Simulation summary

Within hybrid DFT (HSE06), NbLaBa2O6 [C2/m] (ε_[010] = -1%, uniaxial) is found to have a calculated band gap of 4.59 eV.
IrLaGeN [P4/nmm] was studied in DFT (LDA), where its enthalpy of formation equals -1.04 eV per atom.